{"formula": "bare W(110) slab", "case": "reaction HfCp(NMe2)3 → C11H22HfN3* + H* (by C-H scission; HfCp(NMe2)3 = (cyclopentadienyl)tris(dimethylamido)hafnium) at a full inhibitor layer of CF3COOH (bound by CF3COOH → C2OF3* + O* + ½ H2; 3.4 per nm²), less one molecule per cell,, in-plane cell area 1.48 nm²", "xc": "r2SCAN+rVV10", "remark": "not checked against measurements", "apparent activation energy relative to the separated reactants [eV]": -1.41, "activation energy from the adsorbed state [eV]": 0.05, "E_TS(inhibited) − E_TS(uninhibited), each at its best site [eV]": 1.81}
{"formula": "amorphous Si3N4 with 4.3×10¹⁴ cm⁻² NH2 and 4.3×10¹⁴ cm⁻² NH", "case": "reaction WF6 → WF5* + F* at a full inhibitor layer of acetylacetone (enol) (bound by Hacac + NH2* → C5H7O2* + NH3; 3.4 per nm²), less one molecule per cell,, in-plane cell area 1.16 nm²", "xc": "HSE06-D3(BJ)//r2SCAN+rVV10", "remark": "not checked against measurements; an unconfirmed saddle; its edge-sharing tetrahedra may be unusually reactive; one patch of a glass that a learned potential made; the slab has a lower form", "apparent activation energy relative to the separated reactants [eV]": 1.29, "activation energy from the adsorbed state [eV]": 1.71, "E_TS(inhibited) − E_TS(uninhibited), each at its best site [eV]": 1.78}
{"formula": "bare TiN(100)", "case": "reaction Ru(tmm)(CO)3 → Ru(tmm)(CO)2* + CO* (Ru(tmm)(CO)3 = tricarbonyl(trimethylenemethane)ruthenium) at a full inhibitor layer of aniline (bound by aniline → C6H6N* + ½ H2; 4.5 per nm²), less one molecule per cell,, 1.78 nm² cell", "xc": "optB88-vdW//r2SCAN+rVV10", "remark": "not checked against measurements; from a constrained structure, not a true saddle", "apparent activation energy relative to the separated reactants [eV]": 0.23, "activation energy from the adsorbed state [eV]": 0.80, "E_TS(inhibited) − E_TS(uninhibited), each at its best site [eV]": 0.80}
{"formula": "hydrogenated amorphous silicon carbide (SiC:H) with 42% H (modelled as Si40C44H60)", "case": "reaction Si-H + H2 → Si-H + H2 of one molecule with one Si-H bond, at one 1.5 Å bond picked for a low product, with the attacked Si bonded to 1 H and 3 C, and the leaving H to 1 Si", "xc": "r2SCAN on r2SCAN+rVV10 geometries", "remark": "barely checked against measurements; the glass is a bond-switching model; other bonds change too; probably about 0.2 eV too low, to judge by coupled cluster on molecules", "TS energy (relative to the isolated molecule and bare glass) [eV]": 2.75, "barrier to reaction from the molecule's energetically most favourable state beside the bond [eV]": 2.73}
{"formula": "OH-terminated amorphous SiO2 (4.1 OH nm⁻²)", "case": "reaction [C5H13O2Si]* + Mo(cht)(CO)3 → [C5H13O2Si]Mo(cht)(CO)2* + CO (Mo(cht)(CO)3 = tricarbonyl(cycloheptatriene)molybdenum) at a full inhibitor layer of trimethoxy(propyl)silane (bound by Si(nPr)(OMe)3 + H* → SiC5H13O2* + CH4O; 2.8 per nm²), less one molecule per cell,, in-plane cell area 1.45 nm²", "xc": "HSE06-D3(BJ)//r2SCAN+rVV10", "remark": "not checked against measurements; from a constrained structure, not a true saddle; one patch of a glass that a learned potential made; the constraint may raise the top; the slab has a lower form", "apparent activation energy relative to the separated reactants [eV]": 1.22, "activation energy from the adsorbed state [eV]": 2.22}
{"formula": "bare Ru(0001) slab", "case": "reaction HfCpCl3 → C5H4Cl3Hf* + H* (by C-H scission; HfCpCl3 = trichloro(cyclopentadienyl)hafnium) at a full inhibitor layer of acetic acid (bound by AcOH → C2H3O2* + ½ H2; 7.6 per nm²), less one molecule per cell,, in-plane cell area 1.57 nm²", "xc": "optB88-vdW//r2SCAN+rVV10", "remark": "not checked against measurements", "apparent activation energy relative to the separated reactants [eV]": 1.29, "activation energy from the adsorbed state [eV]": 1.86, "E_TS(inhibited) − E_TS(uninhibited), each at its best site [eV]": 3.02, "ΔE_rxn (separated reactants → adsorbed products) [eV]": 1.07}
{"formula": "bare Pt(111)", "case": "reaction MoCp2H2 → C10H11Mo* + H* (by C-H scission; MoCp2H2 = bis(cyclopentadienyl)dihydridomolybdenum), 1.07 nm² cell", "xc": "rev-vdW-DF2//r2SCAN+rVV10", "remark": "r2SCAN+rVV10 missed its lab check on barriers; its electronic state is in doubt", "apparent activation energy relative to the separated reactants [eV]": -2.08}
{"formula": "PSG with a 1:8 P:Si atomic ratio (modeled as Si32P4O74)", "case": "reaction P-O + H2 → P-H + H-O of one molecule with one P-O bond, avg. over 3 typical bond sites", "xc": "PBE0-D3(BJ) on r2SCAN+rVV10 geometries", "remark": "barely checked against measurements; the glass is a bond-switching model; probably about 0.2 eV too low, to judge by coupled cluster on molecules; the H passes by way of another atom; at some sites a higher saddle may lie on the way", "TS energy (relative to the isolated molecule and bare glass) [eV]": 2.30, "barrier to reaction from the molecule's energetically most favourable state beside the bond [eV]": 2.33}
{"formula": "hydrogen-free silicon oxycarbide glass with 9 atomic percent carbon (simulated as Si42C10O64)", "case": "reaction Si-O + HCl → Si-Cl + H-O of one molecule with one Si-O bond, a single typical 1.67 Å bond between the attacked Si (bound to 3 O, 1 C) and the leaving O (bound to 2 Si, bond angle 131°)", "xc": "r2SCAN on r2SCAN+rVV10 geometries", "remark": "barely checked against measurements; the glass is a bond-switching model; probably about 0.2 eV too low, to judge by coupled cluster on molecules", "TS energy (relative to the isolated molecule and bare glass) [eV]": 1.90, "barrier to reaction from the molecule's energetically most favourable state beside the bond [eV]": 2.21}
{"formula": "hydrogenated amorphous silicon carbonitride (SiCN:H) with 21% H (modelled as Si46N32C26H28)", "case": "reaction Si-C + H2O → Si-OH + H-C of one molecule with one Si-C bond, at one 1.92 Å bond picked as typical, with the attacked Si bonded to 1 H, 1 N and 2 C, and the leaving C to 4 Si at angles of 97°, 111° and 119° to the bond", "xc": "r2SCAN+rVV10", "remark": "barely checked against measurements; the glass is a bond-switching model; this glass's gap and easiest reactions may be those of defects; probably about 0.2 eV too low, to judge by coupled cluster on molecules", "TS energy (relative to the isolated molecule and bare glass) [eV]": 1.07, "barrier to reaction from the molecule's energetically most favourable state beside the bond [eV]": 1.63}
{"formula": "OH-terminated amorphous Al2O3 (7.2 OH nm⁻²)", "case": "reaction [C2H5O]* + Mo(CO)6 → [C2H5O]Mo(CO)5* + CO at a full inhibitor layer of ethanol (bound by EtOH + OH* → C2H5O* + H2O; 5.4 per nm²), less one molecule per cell,, in-plane cell area 1.11 nm²", "xc": "rev-vdW-DF2//r2SCAN+rVV10", "remark": "not checked against measurements; one patch of a glass that a learned potential made; the slab has a lower form", "apparent activation energy relative to the separated reactants [eV]": 1.24, "activation energy from the adsorbed state [eV]": 1.90, "ΔE_rxn (separated reactants → adsorbed products) [eV]": 0.62, "overall energy change of reaction from isolated reactants to isolated products [eV]": 0.63}
{"formula": "OSG network (SiCOH) of composition Si32C16O48H32 whose bridging units are 25% CH2", "case": "reaction Si-C + HCl → Si-Cl + H-C of one molecule with one Si-C bond, min. found across such bonds", "xc": "r2SCAN on r2SCAN+rVV10 geometries", "remark": "barely checked against measurements; the glass is a bond-switching model; probably about 0.2 eV too low, to judge by coupled cluster on molecules", "TS energy (relative to the isolated molecule and bare glass) [eV]": 1.32}
{"formula": "bare Mo(110) slab", "case": "reaction [C4H9S]* + Ru(tmm)(CO)3 → [C4H9S]Ru(tmm)(CO)2* + CO (Ru(tmm)(CO)3 = tricarbonyl(trimethylenemethane)ruthenium) at a full inhibitor layer of butanethiol (bound by BuSH → C4H9S* + ½ H2; 5.9 per nm²), less one molecule per cell,, in-plane cell area 1.54 nm²", "xc": "r2SCAN+rVV10", "remark": "not checked against measurements; from a constrained structure, not a true saddle; the top may be a constrained point on the way into the layer", "apparent activation energy relative to the separated reactants [eV]": 1.58}
{"formula": "OH-terminated amorphous HfO2 (6.7 OH nm⁻²)", "case": "reaction O-H* + Mo(C6H6)2 → O-Mo(C6H6)(C6H6·H)*, in-plane cell area 1.19 nm²", "xc": "r2SCAN+rVV10", "remark": "this method missed its lab check on barriers; a lower path may exist; a structure isn't fully relaxed; one patch of a glass that a learned potential made", "apparent activation energy relative to the separated reactants [eV]": 0.47}
{"formula": "ZrO2 in non-crystalline form", "case": "reaction Zr-O + H2 → Zr-H + H-O of one molecule with one Zr-O bond, one scissile bond of 2.07 Å selected for a low-lying transition state, with 6 O around the target Zr and 3 Zr around the leaving O, whose other bonds are at 126° and 129° to it", "xc": "r2SCAN+rVV10", "remark": "barely checked against measurements; a learned potential made the glass; other bonds change too; probably about 0.2 eV too low, to judge by coupled cluster on molecules; the search is unsure in glasses with a metal; the attacked bond doesn't fully break; a higher saddle may lie on the way", "TS energy (relative to the isolated molecule and bare glass) [eV]": 0.85, "barrier to reaction from the molecule's energetically most favourable state beside the bond [eV]": 0.37}
{"formula": "Cu2O(100) model of the Cu native oxide, with 5.6 bridging OH sites per nm²", "case": "reaction O-H* + MoCl5 → O-MoCl4* + HCl at a full inhibitor layer of ethanol (bound by EtOH + OH* → C2H5O* + H2O; 5.6 per nm²), less one molecule per cell,, in-plane cell area 1.43 nm²", "xc": "r2SCAN+rVV10", "remark": "not checked against measurements; an unconfirmed saddle", "apparent activation energy relative to the separated reactants [eV]": -1.01, "activation energy from the adsorbed state [eV]": 0.91, "E_TS(inhibited) − E_TS(uninhibited), each at its best site [eV]": 1.23}
{"formula": "MgSiO3 in non-crystalline form", "case": "reaction Si-O + NH3 → Si-NH2 + H-O of one molecule with one Si-O bond, one typical scissile bond of 1.62 Å, first coordination shell of the attacked Si: 4 O, of the leaving O: 1 Si, 3 Mg at 80°, 128° and 139° from the bond", "xc": "rev-vdW-DF2 on r2SCAN+rVV10 geometries", "remark": "barely checked against measurements; a learned potential made the glass; other bonds change too; probably about 0.2 eV too low, to judge by coupled cluster on molecules; the search is unsure in glasses with a metal; the highest of 3 saddles; counted from a lower form of the glass", "TS energy (relative to the isolated molecule and bare glass) [eV]": 2.66}
{"formula": "clean vicinal Si(001)-2×1 with rebonded SB steps", "case": "reaction AsH2C(CH3)3(g) → AsHC(CH3)3* + H* (dissociative adsorption) at the two atoms of the upper terrace's last dimer (bare Si and bare Si), in-plane supercell area 4.73 nm²", "xc": "HSE06-D3(BJ)//r2SCAN+rVV10", "remark": "r2SCAN+rVV10 missed its lab check on barriers; a bare dimer is flat rather than buckled in some state; the steps were kept buckled, though a level form with spins is lower in some methods", "TS energy vs. separated reactants [eV]": -0.99}
{"formula": "bare Co(0001)", "case": "reaction [C5H7O2]* + Hf(NMe2)4 → NMe2* + [C5H7O2]Hf(NMe2)3* (Hf(NMe2)4 = tetrakis(dimethylamido)hafnium) at a full inhibitor layer of acetylacetone (enol) (bound by Hacac → C5H7O2* + ½ H2; 2.7 per nm²), less one molecule per cell,, 1.47 nm² cell", "xc": "r2SCAN+rVV10", "remark": "not checked against measurements; from a constrained structure, not a true saddle", "apparent activation energy relative to the separated reactants [eV]": -0.20, "activation energy from the adsorbed state [eV]": 0.53}
{"formula": "model native oxide of W: a-WO3, 4.1 OH nm⁻²", "case": "reaction MoCl5 → MoCl4* + Cl* at a full inhibitor layer of (dimethylamino)trimethylsilane (bound by SiMe3(NMe2) + H* → SiC3H9* + C2H7N; 2.7 per nm²), in-plane cell area 1.46 nm²", "xc": "r2SCAN+rVV10", "remark": "not checked against measurements; a higher saddle may lie on the way; an unconfirmed saddle; one patch of a glass that a learned potential made", "apparent activation energy relative to the separated reactants [eV]": 0.55, "activation energy from the adsorbed state [eV]": 1.03, "E_TS(inhibited) − E_TS(uninhibited), each at its best site [eV]": 1.29}
{"formula": "B- and P-doped silica glass with B:P:Si = 3:2:14 (simulated as Si28B6P4O75)", "case": "reaction B-O + NH3 → B-NH2 + H-O of one molecule with one B-O bond, one typical scissile bond of 1.37 Å, first coordination shell of the attacked B: 3 O, of the leaving O: 1 B and 1 Si subtending 138°", "xc": "r2SCAN on r2SCAN+rVV10 geometries", "remark": "barely checked against measurements; the glass is a bond-switching model; probably about 0.2 eV too low, to judge by coupled cluster on molecules", "TS energy (relative to the isolated molecule and bare glass) [eV]": 1.18, "barrier to reaction from the molecule's energetically most favourable state beside the bond [eV]": 1.63}